Computed values

1. CH6Br3HgP (P1): r2SCAN+rVV10 distance between the nearest carbon and hydrogen atoms 1.09 Å, distance between the nearest phosphorus and hydrogen atoms 1.39 Å, distance between the nearest mercury and bromine atoms 2.54 Å